With GW (G0W0@PBEsol), we obtain for La2WO6 (space group R-3) a theoretical smallest direct gap of 4.787 eV.
Calculations on spinel CdY2S4 with HSE yield a theoretical smallest direct gap of 2.103 eV.